DFT results

* Ga$_2$GeMgN$_4$ (No. 111): DFT-r2SCAN density 5.27 g/cm³, energy above competing phases 57 meV/atom